Computed values

amorphous Si3N4 with 4.3 NH2 and 4.3 NH per nm², band of the symmetric N-H stretch of NH2 bonded to Si (the lower in wavenumber of 2 such; one mode per cell) at the reacting site after the step N-H* + SiMe3(NMe2) → N-SiMe3* + HNMe2, 1.2 nm² cell | PBEsol (remark: one small patch, and a learned potential made the glass; the product may have lower forms) | average length of the stretching bonds: 1.026 Å
low-cristobalite SiO₂(101) (single-silanol coverage: 4.9 nm⁻²), band of the O-H stretch of weakly hydrogen-bonded OH bonded to Si (one mode per cell) at the reacting site before the step O-Ru(C5H5)(CO)2* + H2O → O-Ru(OH)(CO)2* + CpH (earlier: RuCpEt(CO)2 binds at O-H and loses Et as C2H6), 1.6 nm² supercell | rev-vdW-DF2 | average length of the stretching bonds: 0.971 Å
H-terminated Si(111) (apart from the reaction site), band of the Si-Cl stretch of Cl bonded to Si (one mode per cell) at the reacting site after the step SiHCl3(g) → SiHCl2* + Cl* (at two neighbouring top atoms (bare Si and bare Si)), 1.2 nm² supercell | rev-vdW-DF2 (remark: the product may have lower forms) | average length of the stretching bonds: 2.102 Å
bare a-InGaZnO₄, band of the antisymmetric C-H stretch of CH3 bonded to two Zn (the lower in wavenumber of 2 such; one mode per cell) at the reacting site after the step AlMe2* → AlMe* + Me* (earlier: AlMe3 monomer dissociates at its bond to Me), 1.2 nm² supercell | PBEsol (remark: one small patch, and a learned potential made the glass; the product may have lower forms) | average length of the stretching bonds: 1.109 Å
m-HfO₂(1̄11) surface without adsorbates, band of the antisymmetric N-C stretch of CH3 bonded to N (mixed with the rock of CH3 bonded to N; the lower in wavenumber of 2 such; one mode per cell) at the reacting site after the step SiMe2(NMe2)2 → SiMe2(NMe2)* + NMe2*, 1.3 nm² supercell | r2SCAN+rVV10 (remark: the product may have lower forms) | average length of the stretching bonds: 1.478 Å | Cartesian force constant of the bonded pair projected onto the bond axis: 17.4 eV/Å² | contrib. of named motion to band: 60 %
hydroxylated α-Al₂O₃(0001) (15.3 bridging OH/nm²), band of the O-H stretch of hydrogen-bonded OH bonded to two Al (one mode per cell) at the reacting site before the step Ru(chd)(CO)3 → Ru(chd)(CO)2* + CO (chd = 1,3-cyclohexadiene), 1.4 nm² supercell | PBEsol | average length of the stretching bonds: 0.989 Å
(101̄0) face of AlN whose topmost Al atoms each carry one NH₂ and whose topmost N atoms each carry one H, band of the N-H stretch of hydrogen-bonded NH bonded to three Al (one mode per cell) at the reacting site after the step N-H* + N-Hf(NH2)3* → (N)2Hf(NH2)2* + NH3 (earlier: HfCl4 binds at N-H and loses Cl as HCl, then NH3 replaces the grafted group's Cl with NH2, releasing HCl (three times)), 0.9 nm² supercell | r2SCAN+rVV10 (remark: the product may have lower forms) | average length of the stretching bonds: 1.035 Å | Cartesian force constant of the bonded pair projected onto the bond axis: 33.7 eV/Å² | d(H···N): 2.11 Å